Formula & Symmetry & Functional & Result \\
\hline
CdHCl & P2₁/c, monoclinic & r2SCAN & field gradient Vzz (Cl) -4.33 ×10²¹ V/m²; field gradient's asymmetry (Cl) 0.28; quadrupole coupling size (Cl) 8.55 MHz; highest NQR line (Cl) 4.33 MHz \\
YRhInGa₄ & P4/mmm, tetragonal & r2SCAN & field gradient Vzz (Y) -2.61 ×10²¹ V/m²; field gradient's asymmetry (Y) 0.00; field gradient Vzz (Rh) -0.77 ×10²¹ V/m²; field gradient's asymmetry (Rh) 0.00; field gradient Vzz (In) 6.30 ×10²¹ V/m²; field gradient's asymmetry (In) 0.00 \\
Mn₁₄FeCo & P4/mmm, tetragonal & r2SCAN & field gradient Vzz (Fe) -9.30 ×10²¹ V/m²; field gradient's asymmetry (Fe) 0.00; field gradient Vzz (Co) -0.72 ×10²¹ V/m²; field gradient's asymmetry (Co) 0.00; quadrupole coupling size (Co) 7.28 MHz; highest NQR line (Co) 1.56 MHz \\
VFe₆Si₅ & Immm, orthorhombic & r2SCAN & field gradient Vzz (V) -0.47 ×10²¹ V/m²; field gradient's asymmetry (V) 0.47; quadrupole coupling size (V) 0.592 MHz; highest NQR line (V) 0.124 MHz \\
MgBeH4 & I41/amd & r2SCAN & field gradient Vzz (Mg) -0.76 ×10²¹ V/m²; field gradient's asymmetry (Mg) 0.00; quadrupole coupling size (Mg) 3.66 MHz; highest NQR line (Mg) 1.10 MHz; field gradient Vzz (Be) -0.179 ×10²¹ V/m²; field gradient's asymmetry (Be) 0.00 \\
VW₂Ir₃ & Pmmm, orthorhombic & r2SCAN & field gradient Vzz (V) -2.49 ×10²¹ V/m²; field gradient's asymmetry (V) 0.58; quadrupole coupling size (V) 3.13 MHz; highest NQR line (V) 0.648 MHz; field gradient Vzz (W) -4.83 ×10²¹ V/m²; field gradient's asymmetry (W) 0.84 \\
Ca₂MnGeO₆ & P2₁/c, monoclinic & r2SCAN+U & field gradient Vzz (Ca) -2.22 ×10²¹ V/m²; field gradient's asymmetry (Ca) 0.70; quadrupole coupling size (Ca) 2.19 MHz; highest NQR line (Ca) 0.444 MHz; field gradient Vzz (Mn) -0.32 ×10²¹ V/m²; field gradient's asymmetry (Mn) 0.67 \\
Li₃PaTe₄ & P2/c, monoclinic & r2SCAN+rVV10 & field gradient Vzz (Pa) 3.31 ×10²¹ V/m²; field gradient's asymmetry (Pa) 0.62 \\
C₁₁H₁₀ClN₃O & P1̄, triclinic & r2SCAN+rVV10 & field gradient Vzz (O) -18.2 ×10²¹ V/m²; field gradient's asymmetry (O) 0.23; quadrupole coupling size (O) 11.2 MHz; highest NQR line (O) 3.34 MHz; field gradient Vzz (Cl) 34.9 ×10²¹ V/m²; field gradient's asymmetry (Cl) 0.10 \\
Y₂₀Sn₁₂C & P2/m, monoclinic & r2SCAN & field gradient Vzz (C) 0.04 ×10²¹ V/m² \\
C11H16N3O8P & P-1 & r2SCAN+rVV10 & field gradient Vzz (P) 0.56 ×10²¹ V/m²; field gradient's asymmetry (P) 0.81 \\
Y₃V₂N₆ & I4/mmm, tetragonal & r2SCAN & field gradient Vzz (V) 6.50 ×10²¹ V/m²; field gradient's asymmetry (V) 0.00; quadrupole coupling size (V) 8.17 MHz; highest NQR line (V) 1.75 MHz \\